Simulation summary

Ni7O8 (nickel oxide) (space group Fm-3m) / PBE+U, of the electrons alone, at long wavelengths / index of refraction 2.403 / refractive index anisotropy (Δn) 0.000
Cs3TaSnAs4 (cesium tantalum tin arsenide) (space group Cmc2_1) / r2SCAN / cell volume per atom 40.3 Å^3/atom
TaI3Br (space group C2/m) / HSE06 / computed VBM–CBM gap 1.18 eV
delafossite AgLuO2 / HSE06 / computed minimum direct band gap 4.38 eV
Ag2SrO2 (space group I41/amd) / r2SCAN / shear modulus 21 GPa / Young's modulus 58 GPa
K2WBr6 (space group I4/m) / r²SCAN+rVV10 / density ρ 4.51 g cm⁻³ / ΔE vs. competing phases -38 meV per atom / atomisation energy per atom 3.35 eV per atom
Ca3Al2As4 (calcium aluminum arsenide) (space group C2/c) / r2SCAN / cell volume per atom 24.2 Å^3/atom
Cs2NiSnCl6 (space group Fm-3m) / r²SCAN+rVV10 / ΔE vs. competing phases 25 meV per atom
(As2I4)(NH3) (space group P1) / r²SCAN+D4 / cell volume per atom 27.9 Å^3/atom
AlI2Br (space group C2/m) / r²SCAN+D4 / cell volume per atom 41.5 Å^3/atom
RbOsTaO6 (rubidium osmium tantalum oxide) (space group Imma) / r²SCAN+rVV10 / magnetic moment 0.22 μB/atom
AgMnCl3 (space group Cmc21) / r²SCAN+rVV10 / enthalpy of formation -1.20 eV per atom